Calculated properties

[PET-OMat-S (machine-learned potential)] SSiTe2Tl2 in I4mm (remark: without LO-TO splitting): highest-frequency Γ mode without LO–TO splitting = 499 1/cm
[PET-OMat-S (machine-learned potential)] Pb8SSe7 in P-6m2 (remark: without LO-TO splitting): highest-frequency Γ mode without LO–TO splitting = 179 1/cm